Simulation summary

Fe5Na3O9 in C2/c, No. 15
functional: r2SCAN+U
bulk modulus: 95 GPa

Al3Ni4Si in Im-3m, No. 229
functional: DFT (r2SCAN)
bulk modulus: 190 GPa

chalcopyrite SnBeP2
functional: DFT (r2SCAN)
bulk modulus: 79 GPa

SnAg2Se2S in Cmc21, No. 36
functional: DFT (r2SCAN)
bulk modulus: 47 GPa

Ti2ZrGe in Cmcm, No. 63
functional: r2SCAN+rVV10
bulk modulus: 129 GPa

NbTa2Te6 in Cm, No. 8
functional: r2SCAN+D4
bulk modulus: 37 GPa

Li2HgSnSe4 in I-42m
functional: r2SCAN+rVV10
bulk modulus: 37 GPa

2H-niobium disulphide
functional: r2SCAN+rVV10
bulk modulus: 51 GPa
experiment: NbS2 (phase not stated): bulk modulus 57 GPa

Sn3BaO4 in P-62c, No. 190
functional: r2SCAN+rVV10
bulk modulus: 45 GPa

LaFe2Ge2 in I4/mmm
functional: DFT (r2SCAN)
bulk modulus: 98 GPa

Ag17Cu23 in P1, No. 1
functional: DFT (r2SCAN)
bulk modulus: 127 GPa

Ni5Cr in C2/m, No. 12
functional: r2SCAN+rVV10
bulk modulus: 205 GPa